DFT results

r2SCAN+rVV10 shifted to the HSE06 gap run on Ba2CuUS5 [Cmc21] finished: calculated onset energy in excess of the band gap E_g = 0.09 eV, threshold energy for direct absorption of 10 per micrometer = 2.45 eV, direct contribution to the absorption coefficient at 589 nm = 6.9 per μm, theoretical maximum power conversion efficiency of a 0.5 μm thick solar cell from direct absorption = 28.9 %
r2SCAN+rVV10 run on Ba4Sb2N [I4/mmm] finished: volume magnetization μ_0M = 0.034 T, P(E_F) = -24 %
r2SCAN+U run on Sr6CrRu2O12 [C2/m] finished: net spin moment = 0.10 μB per atom
r2SCAN+rVV10 run on La3Pt3Bi4 [I-43d] finished: interband ε_2 at 0.5 eV = 78, interband ε_2 at 0.75 eV = 38, interband ε_2 at 1 eV = 11, interband ε_2 at 1.25 eV = 11, interband ε_2 at 1.5 eV = 8.5, interband ε_2 at 2 eV = 24
r2SCAN+rVV10 run on Rb3Ag2PdBr9 [P-3m1] finished: per-atom electron population of the occupied Br(4p) states = 5.5, normalized first moment of the occupied Br 4p projected density of states about E_F = -2.27 eV
r2SCAN meta-GGA run on BaFeN2 [Cmce] finished: a-axis hole mass m_h,a = 1.1 m₀, m_h* along c = 6.8 m₀, hole effective mass along the b axis = 12 m₀
r2SCAN meta-GGA run on TaCo3B2 [P6/mmm] finished: volume per atom = 9.7 Å³ per atom
r2SCAN meta-GGA run on Co3Ga3Ge [R-3m] finished: Co 3d partial density of states at the Fermi level per eV per Co atom = 0.59, Ga 4s partial density of states at the Fermi level per eV per Ga atom = 0.023, Ga 4p partial density of states at the Fermi level per eV per Ga atom = 0.19, Ge 4s partial density of states at the Fermi level per eV per Ge atom = 0.027, Ge 4p partial density of states at the Fermi level per eV per Ge atom = 0.23
r2SCAN+rVV10 run on C10H12AgF3N2O2 [P-1] finished: ΔE_f = -0.44 eV/atom
r2SCAN meta-GGA run on CrV2S4 [C2/m] finished: elastic modulus c11 = 165 GPa, elastic modulus c12 = 43.6 GPa, elastic modulus c13 = 41.1 GPa, elastic modulus c22 = 148 GPa, elastic modulus c23 = 50.0 GPa, elastic modulus c33 = 173 GPa
r2SCAN meta-GGA run on Zr2V2C3 [C2/m] finished: shear modulus μ = 119 GPa, Young modulus = 300 GPa, lateral contraction ratio ν = 0.26, crystal density = 6.11 g/cm³, hydrostatic bulk modulus = 209 GPa, universal anisotropy factor A_U = 0.07
r2SCAN+rVV10 run on CsNaAgI3 [P21/m] finished: per-atom electron population of the occupied Cs(5p) states = 6.0, cesium 5p band centre (filled states only, valence band top at zero) = -7.43 eV, per-atom electron population of the occupied Ag(4d) states = 9.9, silver 4d band centre (filled states only, valence band top at zero) = -2.91 eV, per-atom electron population of the occupied I(5p) states = 5.6, iodine 5p band centre (filled states only, valence band top at zero) = -1.19 eV
r2SCAN meta-GGA run on Ca6Ge2N [Fm-3m] finished: mean Bader atomic volume of calcium = 16.0 Å³, mean Bader atomic volume of germanium = 51.1 Å³, mean Bader atomic volume of nitrogen = 17.5 Å³
r2SCAN meta-GGA run on NiRhPtAl [I-4m2] finished: Fermi-level density of states = 0.58 per eV per atom
r2SCAN shifted to the HSE06 gap run on KGeVS3 [P21/m] finished: n (λ = 589 nm, E at 27° to c) = 2.50, index of refraction at 50° to the a-axis for a wavelength of 589 nm = 3.35, index of refraction for b-polarized light (589 nm) = 3.30
r2SCAN meta-GGA run on Ni7GaSb2As2 [I4/mmm] finished: interband ε_2 at 0.5 eV = 62, interband ε_2 at 0.75 eV = 57, interband ε_2 at 1 eV = 53, interband ε_2 at 1.25 eV = 47, interband ε_2 at 1.5 eV = 36, interband ε_2 at 2 eV = 20